Computed values

formula, space group, system, theory, result
La2NiRu2, #71, 99Ru Mössbauer parameters, DFT (r2SCAN), Ru Mössbauer isomer shift with respect to ruthenium metal 0.24 mm/s; Ru quadrupole coupling constant -0.61 mm/s; Vzz at the Ru nucleus -7.93 ×10²¹ V/m²; (Vxx − Vyy)/Vzz at the Ru site 0.77
CaLaAuSi3, #69, -, DFT (r2SCAN), "real part of the dielectric function at 633 nm 12; optical dielectric constant (imaginary part, 633 nm) 16"
Ba4CaSb3O12, #229, -, DFT (r2SCAN), Ba 5p orbital occupancy per atom 5.9; band center ε_5p − EF of occupied Ba states -13.88 eV; Sb 5s orbital occupancy per atom 0.9; band center ε_5s − EF of occupied Sb states -10.00 eV; Sb 5p orbital occupancy per atom 1.1; band center ε_5p − EF of occupied Sb states -7.46 eV
KCu2(SO4)2(OH)2, #12, -, DFT (r2SCAN), Bader volume averaged over K sites 18.4 Å3; Bader volume averaged over Cu sites 9.0 Å3; Bader volume averaged over H sites 2.2 Å3; Bader volume averaged over S sites 3.5 Å3; Bader volume averaged over O sites 14.6 Å3
Y2AuAl8, #123, -, DFT (r2SCAN), bare conduction-electron plasma energy Ep 4.69 eV; smallest principal Drude plasma energy ħω_p 3.21 eV; ħω of the lowest plasmon 14.94 eV; solar absorptance of an opaque sample 40 %; luminous transmittance of a 10 nm thick film 16 %; energy width ΔE of the hyperbolic window 0.00 eV
YNi9Cu2, #127, -, DFT (r2SCAN), Bader volume averaged over Y sites 14.0 Å3; Bader volume averaged over Ni sites 11.9 Å3; Bader volume averaged over Cu sites 12.4 Å3
La2Pd4AlSn3, P-4m2, -, DFT (r2SCAN), Al 3p orbital occupancy per atom 2.1; band center ε_3p − EF of occupied Al states -2.67 eV; Sn 5s orbital occupancy per atom 1.3; band center ε_5s − EF of occupied Sn states -7.73 eV; Sn 5p orbital occupancy per atom 2.7; band center ε_5p − EF of occupied Sn states -2.75 eV
Pb4SnPoS4, R3m, -, hybrid DFT (HSE06), calculated bandgap energy 0.5 eV
FePd3Sb8, #148, -, DFT (r2SCAN), mean atomic volume 23 Å³ per atom
La4AgGa, #124, -, DFT (r2SCAN), R(450 nm) 68 %; R(550 nm) 70 %; R(633 nm) 69 %; R(650 nm) 69 %
FeP4O12, #62, -, hybrid DFT (HSE06), largest unsigned sphere-projected magnetic moment among iron sites 4.16 Bohr magnetons; largest unsigned sphere-projected magnetic moment among oxygen sites 0.39 Bohr magnetons
EuGe2O5, C2/c, -, DFT (r2SCAN), PDOS(EF) of europium 5d orbitals per eV per atom of Eu 0.013; PDOS(EF) of europium 4f orbitals per eV per atom of Eu 3.17; PDOS(EF) of germanium 4s orbitals per eV per atom of Ge 0.026; PDOS(EF) of germanium 4p orbitals per eV per atom of Ge 0.005; PDOS(EF) of oxygen 2p orbitals per eV per atom of O 0.016